Computed values

compound & system & method & remark & vertical photoluminescence energy for electron capture at charge +1 [eV] & Franck-Condon photoionization energy for electron release from charge 0 [eV] \\
\hline
monoclinic ZrO$_{2}$ & osmium dopant on a zirconium site, total magnetic moment 3 μB for q = +1 and 2 μB for q = 0 & DD-r²SCAN & such values missed their lab check & 2.01 & 3.75 \\